DFT results

Task: estimate the r2SCAN+rVV10 result for α-PbO2-type TiO2 with 1 Pb and 2 Ta both substituting for Ti per 16 formula units (lowest-energy config. found, stress σ = 0) (remark: this method missed its lab check; the rutile cell can't hold a distortion that may lower it; the α-PbO2-type cell is partly reconstructed; these methods wrongly put other TiO2 phases below rutile; the α-PbO2-type cell's phonons weren't tested).
Answer: total energy with respect to the rutile phase -60.8 meV per formula unit

Task: estimate the LDA result for anatase TiO2 with 1 P for Ti and 1 N for O in 16 formula units (lowest arrangement found, stress-free) (remark: the same calculation in r2SCAN+rVV10 missed its lab check; the rutile cell is partly reconstructed; the rutile cell can't hold a distortion that may lower it; these methods wrongly put other TiO2 phases below rutile).
Answer: total energy with respect to the rutile phase -46.5 meV per formula unit

Task: estimate the r2SCAN+rVV10 result for α-PbO2-type TiO2 with 1 Sc and 1 V both substituting for Ti per 16 formula units (lowest-energy config. found, stress σ = 0) (remark: this method missed its lab check; these methods wrongly put other TiO2 phases below rutile; the α-PbO2-type cell's phonons weren't tested).
Answer: total energy with respect to the rutile phase -30.9 meV per formula unit

Task: estimate the PBEsol result for α-PbO2-type TiO2 with 1 Ga and 1 P both substituting for Ti per 8 formula units (lowest-energy config. found, stress σ = 0) (remark: the same calculation in r2SCAN+rVV10 missed its lab check; these methods wrongly put other TiO2 phases below rutile; the α-PbO2-type cell's phonons weren't tested).
Answer: total energy with respect to the rutile phase -2.5 meV per formula unit

Q: What does r2SCAN+rVV10 give for α-PbO2-type TiO2 with 4 Zn for Ti and 8 Ta for Ti in 12 formula units (lowest arrangement found, stress-free) (remark: this method missed its lab check; these methods wrongly put other TiO2 phases below rutile; the α-PbO2-type cell's phonons weren't tested)?
A: The total energy with respect to the rutile phase is 20.3 meV per formula unit.

Task: estimate the LDA result for TiO2 (anatase, 16 f.u.) with Ti partially replaced by 1 Al and 1 V (lowest-energy config. found, stress σ = 0) (remark: the same calculation in r2SCAN+rVV10 missed its lab check; these methods wrongly put other TiO2 phases below rutile).
Answer: total energy with respect to the rutile phase -11.7 meV per formula unit

Q: What does r2SCAN+rVV10 give for TiO2 (anatase, 16 f.u.) with Ti partially replaced by 1 Y and 1 P (lowest-energy config. found, stress σ = 0) (remark: this method missed its lab check; the rutile cell can't hold a distortion that may lower it; these methods wrongly put other TiO2 phases below rutile)?
A: The total energy with respect to the rutile phase is -6.2 meV per formula unit.

Q: What does LDA give for an anatase cell of 16 TiO2 units with zinc replacing 1 of the titanium atoms and 2 H in the interstices (lowest-energy config. found, stress σ = 0) (remark: the same calculation in r2SCAN+rVV10 missed its lab check; the rutile cell can't hold a distortion that may lower it; these methods wrongly put other TiO2 phases below rutile)?
A: The total energy with respect to the rutile phase is -4.1 meV per formula unit.

Q: What does r2SCAN+rVV10 give for TiO2 (anatase, 16 f.u.) with Ti partially replaced by 3 V and 1 Li (lowest-energy config. found, stress σ = 0) (remark: this method missed its lab check; these methods wrongly put other TiO2 phases below rutile)?
A: The total energy with respect to the rutile phase is -2.9 meV per formula unit.

Task: estimate the PBEsol result for α-PbO2-type TiO2 with 1 In for Ti and 1 Ta for Ti in 16 formula units (lowest arrangement found, stress-free) (remark: the same calculation in r2SCAN+rVV10 missed its lab check; the rutile cell can't hold a distortion that may lower it; these methods wrongly put other TiO2 phases below rutile; the α-PbO2-type cell's phonons weren't tested).
Answer: total energy with respect to the rutile phase -29.9 meV per formula unit

Task: estimate the LDA result for TiO2 (anatase, 16 f.u.) with Ti partially replaced by 1 Ga and 1 Sb (lowest-energy config. found, stress σ = 0) (remark: the same calculation in r2SCAN+rVV10 missed its lab check; these methods wrongly put other TiO2 phases below rutile).
Answer: total energy with respect to the rutile phase 7.7 meV per formula unit

Task: estimate the r2SCAN+rVV10 result for α-PbO2-type TiO2 with 1 Lu and 1 Ta both substituting for Ti per 16 formula units (lowest-energy config. found, stress σ = 0) (remark: this method missed its lab check; the rutile cell can't hold a distortion that may lower it; these methods wrongly put other TiO2 phases below rutile; the α-PbO2-type cell's phonons weren't tested).
Answer: total energy with respect to the rutile phase -43.1 meV per formula unit